Simulation summary

| formula | symmetry | functional | result |
|---|---|---|---|
| H2KN | P21/m | r2SCAN+rVV10 | root-mean-square displacement of potassium atoms along a at 298 K 0.149 Å; r.m.s. amplitude of vibration of potassium parallel to the b axis at 298 K 0.151 Å; r.m.s. amplitude of thermal vibration of K along the c-axis at T = 298 K 0.161 Å; root-mean-square displacement of nitrogen atoms along a at 298 K 0.165 Å; r.m.s. amplitude of vibration of nitrogen parallel to the b axis at 298 K 0.152 Å; r.m.s. amplitude of thermal vibration of N along the c-axis at T = 298 K 0.157 Å |
| α-N5P3 | C2/c | DFT-r2SCAN | root-mean-square displacement of phosphorus atoms along a at 298 K 0.054 Å; r.m.s. amplitude of vibration of phosphorus parallel to the b axis at 298 K 0.061 Å; r.m.s. amplitude of thermal vibration of P along the c-axis at T = 298 K 0.054 Å; root-mean-square displacement of nitrogen atoms along a at 298 K 0.083 Å; r.m.s. amplitude of vibration of nitrogen parallel to the b axis at 298 K 0.095 Å; r.m.s. amplitude of thermal vibration of N along the c-axis at T = 298 K 0.088 Å |
| Cr2O7Y2 | I41/a | r2SCAN+U | r.m.s. amplitude of thermal vibration of Y along the c-axis at T = 298 K 0.095 Å; rms thermal displacement of Y atoms normal to the c axis at 298 K 0.097 Å; r.m.s. amplitude of thermal vibration of Cr along the c-axis at T = 298 K 0.065 Å; rms thermal displacement of Cr atoms normal to the c axis at 298 K 0.065 Å; r.m.s. amplitude of thermal vibration of O along the c-axis at T = 298 K 0.074 Å; rms thermal displacement of O atoms normal to the c axis at 298 K 0.076 Å |
| S3SeSr4 | C2/m | r2SCAN+rVV10 | root-mean-square displacement of sulfur atoms along a at 298 K 0.093 Å; r.m.s. amplitude of vibration of sulfur parallel to the b axis at 298 K 0.092 Å; r.m.s. amplitude of thermal vibration of S along the c-axis at T = 298 K 0.093 Å |
| Ca2MoO4 | Pbca | r2SCAN+U | root-mean-square displacement of oxygen atoms along a at 298 K 0.087 Å; r.m.s. amplitude of vibration of oxygen parallel to the b axis at 298 K 0.087 Å; r.m.s. amplitude of thermal vibration of O along the c-axis at T = 298 K 0.082 Å |
| BaCaGe2Mg2 | P-3m1 | DFT-r2SCAN | r.m.s. amplitude of thermal vibration of Ba along the c-axis at T = 298 K 0.106 Å; rms thermal displacement of Ba atoms normal to the c axis at 298 K 0.121 Å; r.m.s. amplitude of thermal vibration of Ca along the c-axis at T = 298 K 0.115 Å; rms thermal displacement of Ca atoms normal to the c axis at 298 K 0.131 Å; r.m.s. amplitude of thermal vibration of Mg along the c-axis at T = 298 K 0.192 Å; rms thermal displacement of Mg atoms normal to the c axis at 298 K 0.104 Å |
| C10H6CoN6NaO8 | P-1 | r2SCAN+rVV10 | root-mean-square displacement of nitrogen atoms along a at 298 K 0.140 Å; r.m.s. amplitude of vibration of nitrogen parallel to the b axis at 298 K 0.135 Å; r.m.s. amplitude of thermal vibration of N along the c-axis at T = 298 K 0.130 Å; root-mean-square displacement of hydrogen atoms along a at 298 K 0.190 Å; r.m.s. amplitude of vibration of hydrogen parallel to the b axis at 298 K 0.223 Å; r.m.s. amplitude of thermal vibration of H along the c-axis at T = 298 K 0.206 Å |
| TeV | P4/nmm | r2SCAN+rVV10 | r.m.s. amplitude of thermal vibration of V along the c-axis at T = 298 K 0.097 Å; rms thermal displacement of V atoms normal to the c axis at 298 K 0.101 Å; r.m.s. amplitude of thermal vibration of Te along the c-axis at T = 298 K 0.097 Å; rms thermal displacement of Te atoms normal to the c axis at 298 K 0.110 Å |
| GaNiO4Zn | C2/c | r2SCAN+U | root-mean-square displacement of gallium atoms along a at 298 K 0.062 Å; r.m.s. amplitude of vibration of gallium parallel to the b axis at 298 K 0.062 Å; r.m.s. amplitude of thermal vibration of Ga along the c-axis at T = 298 K 0.059 Å; root-mean-square displacement of oxygen atoms along a at 298 K 0.067 Å; r.m.s. amplitude of vibration of oxygen parallel to the b axis at 298 K 0.067 Å; r.m.s. amplitude of thermal vibration of O along the c-axis at T = 298 K 0.069 Å |
| Ge2ON2 | Cmc21 | DFT-r2SCAN | root-mean-square displacement of nitrogen atoms along a at 298 K 0.094 Å; r.m.s. amplitude of vibration of nitrogen parallel to the b axis at 298 K 0.071 Å; r.m.s. amplitude of thermal vibration of N along the c-axis at T = 298 K 0.066 Å |
| wurtzite-stannite Cu2MgSe4Si | - | DFT-r2SCAN | root-mean-square displacement of copper atoms along a at 298 K 0.134 Å; r.m.s. amplitude of vibration of copper parallel to the b axis at 298 K 0.138 Å; r.m.s. amplitude of thermal vibration of Cu along the c-axis at T = 298 K 0.127 Å; root-mean-square displacement of magnesium atoms along a at 298 K 0.121 Å; r.m.s. amplitude of vibration of magnesium parallel to the b axis at 298 K 0.128 Å; r.m.s. amplitude of thermal vibration of Mg along the c-axis at T = 298 K 0.122 Å |
| AsO4V | P21/c | DFT-r2SCAN | root-mean-square displacement of oxygen atoms along a at 298 K 0.087 Å; r.m.s. amplitude of vibration of oxygen parallel to the b axis at 298 K 0.106 Å; r.m.s. amplitude of thermal vibration of O along the c-axis at T = 298 K 0.100 Å |
| C49 Si2Ti | - | DFT-r2SCAN | root-mean-square displacement of titanium atoms along a at 298 K 0.055 Å; r.m.s. amplitude of vibration of titanium parallel to the b axis at 298 K 0.057 Å; r.m.s. amplitude of thermal vibration of Ti along the c-axis at T = 298 K 0.057 Å; root-mean-square displacement of silicon atoms along a at 298 K 0.064 Å; r.m.s. amplitude of vibration of silicon parallel to the b axis at 298 K 0.074 Å; r.m.s. amplitude of thermal vibration of Si along the c-axis at T = 298 K 0.062 Å |
| H2O14PdS4 | P21/c | r2SCAN+rVV10 | root-mean-square displacement of sulfur atoms along a at 298 K 0.114 Å; r.m.s. amplitude of vibration of sulfur parallel to the b axis at 298 K 0.108 Å; r.m.s. amplitude of thermal vibration of S along the c-axis at T = 298 K 0.122 Å; root-mean-square displacement of oxygen atoms along a at 298 K 0.139 Å; r.m.s. amplitude of vibration of oxygen parallel to the b axis at 298 K 0.135 Å; r.m.s. amplitude of thermal vibration of O along the c-axis at T = 298 K 0.154 Å |
| NiO4S | Pmn21 | r2SCAN+U | root-mean-square displacement of nickel atoms along a at 298 K 0.074 Å; r.m.s. amplitude of vibration of nickel parallel to the b axis at 298 K 0.078 Å; r.m.s. amplitude of thermal vibration of Ni along the c-axis at T = 298 K 0.074 Å; root-mean-square displacement of sulfur atoms along a at 298 K 0.067 Å; r.m.s. amplitude of vibration of sulfur parallel to the b axis at 298 K 0.063 Å; r.m.s. amplitude of thermal vibration of S along the c-axis at T = 298 K 0.066 Å |
| LaMoO6Sr2 | P21/c | r2SCAN+U | root-mean-square displacement of strontium atoms along a at 298 K 0.093 Å; r.m.s. amplitude of vibration of strontium parallel to the b axis at 298 K 0.090 Å; r.m.s. amplitude of thermal vibration of Sr along the c-axis at T = 298 K 0.102 Å; root-mean-square displacement of lanthanum atoms along a at 298 K 0.082 Å; r.m.s. amplitude of vibration of lanthanum parallel to the b axis at 298 K 0.075 Å; r.m.s. amplitude of thermal vibration of La along the c-axis at T = 298 K 0.088 Å |
| Na2S2Zn | Ibam | DFT-r2SCAN | root-mean-square displacement of sulfur atoms along a at 298 K 0.127 Å; r.m.s. amplitude of vibration of sulfur parallel to the b axis at 298 K 0.121 Å; r.m.s. amplitude of thermal vibration of S along the c-axis at T = 298 K 0.118 Å |
| BClN2Sr2 | Pnma | DFT-r2SCAN | root-mean-square displacement of nitrogen atoms along a at 298 K 0.119 Å; r.m.s. amplitude of vibration of nitrogen parallel to the b axis at 298 K 0.111 Å; r.m.s. amplitude of thermal vibration of N along the c-axis at T = 298 K 0.106 Å; root-mean-square displacement of chlorine atoms along a at 298 K 0.124 Å; r.m.s. amplitude of vibration of chlorine parallel to the b axis at 298 K 0.116 Å; r.m.s. amplitude of thermal vibration of Cl along the c-axis at T = 298 K 0.116 Å |
| Cs2ZrF6 | P-3m1 | DFT-r2SCAN | r.m.s. amplitude of thermal vibration of Cs along the c-axis at T = 298 K 0.152 Å; rms thermal displacement of Cs atoms normal to the c axis at 298 K 0.141 Å; r.m.s. amplitude of thermal vibration of Zr along the c-axis at T = 298 K 0.128 Å; rms thermal displacement of Zr atoms normal to the c axis at 298 K 0.114 Å; r.m.s. amplitude of thermal vibration of F along the c-axis at T = 298 K 0.177 Å; rms thermal displacement of F atoms normal to the c axis at 298 K 0.170 Å |
| AsFMgSr | P4/nmm | DFT-r2SCAN | r.m.s. amplitude of thermal vibration of F along the c-axis at T = 298 K 0.109 Å; rms thermal displacement of F atoms normal to the c axis at 298 K 0.105 Å |
| AlF6Ir | R-3 | DFT-r2SCAN | r.m.s. amplitude of thermal vibration of Al along the c-axis at T = 298 K 0.069 Å; rms thermal displacement of Al atoms normal to the c axis at 298 K 0.072 Å; r.m.s. amplitude of thermal vibration of Ir along the c-axis at T = 298 K 0.063 Å; rms thermal displacement of Ir atoms normal to the c axis at 298 K 0.065 Å; r.m.s. amplitude of thermal vibration of F along the c-axis at T = 298 K 0.098 Å; rms thermal displacement of F atoms normal to the c axis at 298 K 0.092 Å |
| Cu2GaO7Sr2Tb | Ima2 | DFT-r2SCAN | root-mean-square displacement of oxygen atoms along a at 298 K 0.092 Å; r.m.s. amplitude of vibration of oxygen parallel to the b axis at 298 K 0.088 Å; r.m.s. amplitude of thermal vibration of O along the c-axis at T = 298 K 0.087 Å |
| GeO6Ta2 | Cc | DFT-r2SCAN | root-mean-square displacement of germanium atoms along a at 298 K 0.079 Å; r.m.s. amplitude of vibration of germanium parallel to the b axis at 298 K 0.076 Å; r.m.s. amplitude of thermal vibration of Ge along the c-axis at T = 298 K 0.098 Å; root-mean-square displacement of tantalum atoms along a at 298 K 0.060 Å; r.m.s. amplitude of vibration of tantalum parallel to the b axis at 298 K 0.060 Å; r.m.s. amplitude of thermal vibration of Ta along the c-axis at T = 298 K 0.057 Å |
| CuO6SrTe2 | C2/c | DFT-r2SCAN | root-mean-square displacement of tellurium atoms along a at 298 K 0.108 Å; r.m.s. amplitude of vibration of tellurium parallel to the b axis at 298 K 0.093 Å; r.m.s. amplitude of thermal vibration of Te along the c-axis at T = 298 K 0.100 Å; root-mean-square displacement of oxygen atoms along a at 298 K 0.141 Å; r.m.s. amplitude of vibration of oxygen parallel to the b axis at 298 K 0.113 Å; r.m.s. amplitude of thermal vibration of O along the c-axis at T = 298 K 0.116 Å |